First-principles data

## the gas-phase ligand exchange Ir(acac)(CO)2 + SiCl4 → IrCl(CO)2 + SiCl3OC(CH3)(CHC(CH3)(O)), acac: acetylacetonate
transition-state theory with Eckart tunneling on r2SCAN-D4//ωB97X-D3(BJ) results
remark: not checked against measurements
log₁₀ of the rate coefficient in cm³ molecule⁻¹ s⁻¹ at 100 °C in the high-pressure limit: -29.8
log₁₀ of the rate coefficient in cm³ molecule⁻¹ s⁻¹ at 200 °C in the high-pressure limit: -26.8
log₁₀ of the rate coefficient in cm³ molecule⁻¹ s⁻¹ at 300 °C in the high-pressure limit: -24.8
log₁₀ of the rate coefficient in cm³ molecule⁻¹ s⁻¹ at 400 °C in the high-pressure limit: -23.4